Computed values

Calculations on the (11-2) facet of Na₁₃Cd₂ (No. 2) with r2SCAN+rVV10 yield a vacuum work function of 2.94 eV.
With DFT-r2SCAN, we obtain for the (311) facet of Y₅Au₂ (No. 15) a vacuum work function of 2.74 eV.